First-principles data

At the r²SCAN with semicore states level, a Ga atom (bonded to 5 O at 1.84 to 2.07 Å) in a-In-Ga-O (cation ratio In:Ga = 1:2) (quenched sample no. 5, free of defects) (remark: such values missed their lab check; a learned potential made the glass; the sign means little, as η is near 1) shows a quadrupole coupling C_Q of ⁷¹Ga of -16.4 MHz.
At the r²SCAN level, a Ga atom (bonded to 4 O; to 5 O without the defect; 2.78 Å from the defect) at interstitial H (charge -1; as a hydroxyl; nearest metals Ga at 2.4 Å, Ga at 2.6 Å, Ga at 2.6 Å, Ga at 2.7 Å and Ga at 2.8 Å) in amorphous Ga₂O₃ (remark: such values missed their lab check; a learned potential made the glass; metals trap two of the electrons; includes a lasting rearrangement of the glass) shows a quadrupole coupling C_Q of ⁷¹Ga of 7.9 MHz and a field-gradient asymmetry η of 0.46.
At the LAK on r²SCAN geometries level, a Ga atom (with a share of the trapped electrons; neighbours O at 1.86, 1.91 and 1.91 Å; nearest metal Zn at 2.57 Å; 1.55 Å from the defect) at an O vacancy (charge 0; the missing O was bonded to 1 Ga and 2 Zn; nearest metals Ga at 1.5 Å, Zn at 1.6 Å, Zn at 1.7 Å, Zn at 3.5 Å and Zn at 3.6 Å) in a-Ga-Zn-O (cation ratio Ga:Zn = 1:1) (remark: such values missed their lab check; a learned potential made the glass) shows a quadrupole coupling C_Q of ⁷¹Ga of -22.6 MHz and a field-gradient asymmetry η of 0.47.
According to r²SCAN, a Ga atom (bonded to 4 O; 3.32 Å from the defect) at an O vacancy holding one H (charge -1; as H on metal; the missing O was bonded to 2 Ga and 1 Zn; nearest metals Ga at 1.6 Å, Zn at 2.0 Å, Ga at 2.9 Å, Zn at 3.0 Å and Zn at 3.3 Å) in amorphous Ga-Zn oxide (Ga:Zn = 1:5) (remark: such values missed their lab check; a learned potential made the glass; metals trap two of the electrons, and in HSE06 such forms are almost never as stable as charge +1) has a quadrupole coupling C_Q of ⁷¹Ga of -18.9 MHz and a field-gradient asymmetry η of 0.73.
At the HSE06 on r²SCAN geometries level, a Ga atom (with a share of the trapped electrons; neighbours O at 1.89, 1.93 and 1.98 Å; nearest metal In at 2.60 Å; 2.78 Å from the defect) at interstitial H (charge -1; as a hydroxyl; nearest metals Zn at 2.3 Å, Zn at 2.4 Å, Zn at 2.6 Å, Ga at 2.8 Å and Ga at 3.5 Å) in amorphous In-Ga-Zn oxide (In:Ga:Zn = 1:2:1) (remark: such values missed their lab check; a learned potential made the glass; metals trap two of the electrons, and in HSE06 such forms are almost never as stable as charge +1; includes a lasting rearrangement of the glass) shows a quadrupole coupling C_Q of ⁷¹Ga of 22.1 MHz and a field-gradient asymmetry η of 0.69.
At the r²SCAN level, a Ga atom (bonded to 4 O; 2.75 Å from the defect) at an O vacancy (charge +2; the missing O was bonded to 2 In, 1 Ga and 1 Zn; nearest metals In at 2.3 Å, In at 2.6 Å, Zn at 2.7 Å, Ga at 2.7 Å and In at 3.4 Å) in amorphous phase of In-Ga-Zn-O with 2:3:1 cation stoichiometry (remark: such values missed their lab check; a learned potential made the glass) shows a quadrupole coupling C_Q of ⁷¹Ga of 24.3 MHz and a field-gradient asymmetry η of 0.47.
According to HSE06 on r²SCAN geometries, a Ga atom (bonded to 4 O; 3.94 Å from the defect) at interstitial H (charge -1; as H on metal; nearest metals Zn at 1.7 Å, Ga at 1.7 Å, Zn at 2.5 Å, Ga at 2.9 Å and Ga at 3.1 Å) in a-Ga-Zn-O (cation ratio Ga:Zn = 5:1) (remark: such values missed their lab check; a learned potential made the glass; usually not the lowest form at this charge) has a quadrupole coupling C_Q of ⁷¹Ga of -17.8 MHz.
At the LAK on r²SCAN geometries level, a Ga atom (neighbours O at 1.83, 1.84, 1.92 and 2.01 Å; H at 1.79 Å; nearest metal Ga at 2.99 Å; 1.79 Å from the defect) at an O vacancy with one H 2.1 Å away (charge -1; as H on metal; the missing O was bonded to 1 In and 3 Zn; the metals nearest to the vacant site are Zn at 1.6 Å, Zn at 1.9 Å, In at 2.0 Å, Zn at 2.7 Å and Zn at 3.3 Å) in amorphous In-Ga-Zn oxide (In:Ga:Zn = 3:1:1) (remark: such values missed their lab check; a learned potential made the glass; it may ionize in a larger cell; metals trap two of the electrons, and in HSE06 such forms are almost never as stable as charge +1) shows a quadrupole coupling C_Q of ⁷¹Ga of -25.4 MHz and a field-gradient asymmetry η of 0.09.